When the (001) surface of Y2Te3 in Fddd (12.9 Å film) is calculated with HSE, the surface energy σ is 0.36 J m⁻².
When CaTiF<sub>6</sub> (001) in Fm-3m (16.5-Å-thick slab) is calculated with PET-MAD-S 1.6 (machine-learned potential), the surface energy σ is 0.35 J m⁻².
We ran GGA-PBEsol on Fe<sub>4</sub>Pd<sub>4</sub>Ni (001) in I4/mmm (3.6-Å-thick slab) and found that its WF is 4.75 eV.
When Cs<sub>5</sub>Na<sub>3</sub>Te<sub>8</sub> in Cm is calculated with GGA-PBEsol, the mean nearest-neighbour (NN) distance of sodium for a coordination number of 11 is 3.742 angstrom and the mean nearest-neighbour (NN) distance of cesium for a coordination number of 11 is 3.954 angstrom.
When Hg<sub>2</sub>Zn<sub>3</sub>Se<sub>3</sub>Te<sub>2</sub> (010) in Cm (4.2-Å-thick slab) is calculated with r2SCAN+D3(BJ)-ATM, the ionisation energy is 5.68 eV.
We ran MS-B86bl on a neutral In vacancy (site 2 of 2) in In3Ga5P8 in Pmm2 (32-atom cell, from the pure elements) (remark: doubtful: it includes the strain energy of another functional's geometry) and found that its E<sub>form</sub> is 3.59 eV.
When SiO2 (quartz, P3121) is measured, the mean surface energy is 0.78 J/m² (powder). When the (0001) facet of low quartz (SiO<sub>2</sub>) (7.3-Å-thick slab) is calculated with LDA (remark: doubtful: it includes the strain energy of another functional's geometry), the surface energy σ is 2.54 J m⁻².
When Sn substituting for Zn (4-fold site) in Zn2Mo3O8 in P63mc (1 in 4) is calculated with SCAN+rVV10 (remark: doubtful: it includes the strain energy of another functional's geometry), the substitutional energy is 2.65 eV.